Simulation summary

Formula & Space group & Method & Absorption cross section per unit volume of a small sphere in water from 400 to 700 nm [μm²/μm³] & Absorption cross section per unit volume of a small sphere in water from 700 to 1350 nm [μm²/μm³] \\
\hline
BaNi3Zn2 & P6/mmm & r2SCAN meta-GGA & 20 & 5.1 \\
AgAl$_2$Sr & No. 63 & r2SCAN meta-GGA & 18 & 7.7 \\
Ag$_3$BaY$_2$ & No. 123 & r2SCAN meta-GGA & 27 & 9.8 \\
SrMg2Au2Ge2 & R-3m & r2SCAN meta-GGA & 17 & 8.4 \\
CrO$_4$Re & No. 12 & r2SCAN+U & 8.4 & 3.4 \\
CuGa$_2$Ir & No. 67 & r2SCAN meta-GGA & 8.7 & 2.0 \\
B$_4$Co$_4$N$_3$Y$_3$ & No. 139 & r2SCAN meta-GGA & 18 & 5.5 \\
Al$_2$FeMgRh$_4$ & No. 123 & r2SCAN meta-GGA & 13 & 4.9 \\
YScRhIr & F-43m & r2SCAN meta-GGA & 24 & 4.6 \\
Al$_5$MgPt$_2$ & No. 71 & r2SCAN meta-GGA & 16 & 4.4 \\
Cu$_2$Ge$_2$Tm & No. 139 & r2SCAN meta-GGA & 16 & 5.4 \\
cubic perovskite barium metaplumbate & - & r2SCAN meta-GGA & 6.4 & 4.7 \\
BaIn$_2$Rh$_2$ & No. 12 & r2SCAN meta-GGA & 19 & 5.6 \\
RuRhAl2 & Fm-3m & r2SCAN meta-GGA & 17 & 12 \\
ordered HgTe$_{0.5}$Se$_{0.25}$S$_{0.25}$ & No. 121 & r2SCAN+rVV10 & 11 & 3.0 \\
BaCu$_4$Si$_2$ & No. 140 & r2SCAN meta-GGA & 13 & 11 \\